Q: What does PET-OMAD-S (machine-learned potential) give for KGa6 (#221)?
A: The isotropic shear modulus μ (Hill approximation) is 9.81 GPa, the VRH-averaged elastic modulus E is 27.03 GPa, the stiffness matrix element C11 is 82.66 GPa, the stiffness matrix element C12 is 13.87 GPa, the stiffness matrix element C44 is 2.68 GPa and the ν (Hill average) is 0.378.

Q: What does MACE-MPA-0 (machine-learned potential) give for TiNi6Bi (#123)?
A: The isotropic shear modulus μ (Hill approximation) is 74.98 GPa, the VRH-averaged elastic modulus E is 194.4 GPa, the stiffness matrix element C11 is 267.4 GPa, the stiffness matrix element C12 is 120.3 GPa, the stiffness matrix element C13 is 111.2 GPa and the stiffness matrix element C33 is 219.0 GPa.

Task: estimate the DFT (r2SCAN) result for ScMnPb (#129) (remark: doubtful).
Answer: isotropic shear modulus μ (Hill approximation) 43.66 GPa, VRH-averaged elastic modulus E 109.0 GPa, stiffness matrix element C11 122.9 GPa, stiffness matrix element C12 59.12 GPa, stiffness matrix element C13 34.72 GPa and stiffness matrix element C33 144.9 GPa

Task: estimate the PET-OMAD-S (machine-learned potential) result for InB2P2Sb (#156).
Answer: isotropic shear modulus μ (Hill approximation) 48.50 GPa, VRH-averaged elastic modulus E 123.5 GPa, stiffness matrix element C11 144.6 GPa, stiffness matrix element C12 53.62 GPa, stiffness matrix element C13 53.96 GPa and stiffness matrix element C33 220.1 GPa